Q: What does rev-vdW-DF2 give for kieserite-type FeSO₄·H₂O?
A: The ΔHf is -1.2 eV atom⁻¹.
As measured, it has a formation enthalpy of -297.3 kcal/mol for FeSO4(H2O) (szomolnokite).

Task: estimate the PBE+U result for alpha′-NaV₂O₅.
Answer: ΔHf -2.4 eV atom⁻¹